With r2SCAN on r2SCAN+rVV10 geometries, we obtain for a C atom (in C3H9Si; bonded to 3 H and Si; one of 3 alike) of the adsorbed product of the step SiHMe3 → SiMe3* + H* on clean Ir(111) (coverage 0.98 per nm²) (remark: the product may have lower forms) an atoms-in-molecules (AIM) charge on C in the ground state of -0.71 e, a Bader charge on core-ionised C, counting the hole's positive charge of -1.39 e and a Bader electrons gained by the adsorbate upon core-hole creation (overestimates the charge transfer) of 0.50.